1. FeMnCaC2 (space group Fdd2, #43): r²SCAN (remark: doubtful: it includes the strain energy of another functional's geometry) energy of mixing from CaFe2C2 and CaMn2C2 in the Fddd structure 2.308 meV/atom